Pb2Se5 in P1 by PBEsol → density of electronic states g(E) within roughly 0.4 eV on either side of the Fermi level 0.292 states/eV per atom
Y$_4$PtSe$_2$S in P2/m, lutetium replacing yttrium (next to 1 Pt, 2 S and 3 Se), 1 in 16 by PBEsol → density of electronic states g(E) within roughly 0.4 eV on either side of the Fermi level 0.531 states/eV per atom
Ir$_3$Ni$_4$ in I4/mmm, ruthenium replacing iridium (next to 8 Ir and 4 Ni), 1 in 15 by HSE06 → density of electronic states g(E) within roughly 0.4 eV on either side of the Fermi level 0.798 states/eV per atom
Ta$_3$W$_3$C$_2$N$_4$ in P3m1 by HSEsol → density of electronic states g(E) within roughly 0.4 eV on either side of the Fermi level 0.130 states/eV per atom
Pt2Cu in Pnma by PBEsol → density of electronic states g(E) within roughly 0.4 eV on either side of the Fermi level 0.874 states/eV per atom
TiMn$_2$S$_6$, neutral sulfur vacancy (next to 3 Mn) in a sheet, 27-atom cell by PBEsol (remark: doubtful: the moment doesn't fit the electron count, so bands are partly filled on this k-mesh) → density of electronic states g(E) within roughly 0.4 eV on either side of the Fermi level 0.440 states/eV per atom, spin polarization around the Fermi energy -24.00 %, total magnetization of the cell 16.74 μB, maximum spin magnetic moment on a single atom 2.617 μB
YTaGe in I4/mmm, neutral tantalum vacancy, 30-atom cell by HSE12 → density of electronic states g(E) within roughly 0.4 eV on either side of the Fermi level 0.604 states/eV per atom
Sc$_2$IrPd$_3$Si$_4$ in C222, nickel replacing palladium (4-fold site), 1 in 9 by HSE12s → density of electronic states g(E) within roughly 0.4 eV on either side of the Fermi level 0.323 states/eV per atom
Hf$_6$Zr$_2$Ti$_2$Se$_{19}$Cl, two-dimensional structure by TM → density of electronic states g(E) within roughly 0.4 eV on either side of the Fermi level 0.283 states/eV per atom
Co$_5$Pt$_6$Ni in Immm by PBEsol → density of electronic states g(E) within roughly 0.4 eV on either side of the Fermi level 1.204 states/eV per atom, spin polarization around the Fermi energy -49.18 %, G$_{VRH}$ 122.9 GPa, Hill Young's modulus E$_H$ 317.1 GPa, maximum spin magnetic moment on a single atom 1.871 μB, ν (Hill average) 0.290
AgInSn$_2$ in P4/mmm, cadmium replacing silver, 1 in 9 by r²SCAN+SOC (remark: doubtful) → density of electronic states g(E) within roughly 0.4 eV on either side of the Fermi level 0.373 states/eV per atom
Sn$_2$Te$_3$ in R-3m, phosphorus replacing tellurium (3-fold site), 1 in 21 by r²SCAN (remark: doubtful) → density of electronic states g(E) within roughly 0.4 eV on either side of the Fermi level 0.401 states/eV per atom